DFT results

formula  symmetry  case  functional  remark  result
Cs2CdGeS2O2  C2  -  LDA  doubtful: it includes the strain energy of another functional's geometry  mixing enthalpy with respect to I-4 Cs2CdGeO4 and I-4 Cs2CdGeS4 57.59 meV atom⁻¹
Cd3Hg2S2Te3  R3m  -  PET-OMat-S (machine-learned potential)  without LO-TO splitting  ω_max(Γ) 264 cm⁻¹
MgY2CoO6  R-3  -  HSE  -  largest local spin magnetic moment μ_spin 0.996 μ_B
silicon dioxide (SiO2)  C2/m  point defect Ga_{Si} (site 2 of 3), 1 in 12  r²SCAN  -  unit cell dimension a 10.45 Å; b-axis length 15.21 Å; c 8.903 Å; ⟨d⟩ from the doped site to its 4 NNs 1.805 Å; per-atom volume change ΔV/V_0 0.477 %